First-principles data

- pristine Mo(110), surface Mo atom (bonded to 10 Mo, and to B of the adsorbate; level with the adsorbate-free surface's top heavy atom) beside the adsorbed product of the step BH3 → BH2* + H*, coverage 0.89 per nm²: r²SCAN+rVV10 (remark: the product may have lower forms) d<sub>min</sub>(Mo–Mo) 2.66 Å, maximum Mo–Mo bond length 3.16 Å, Mo–B bond length to the adsorbate 2.67 Å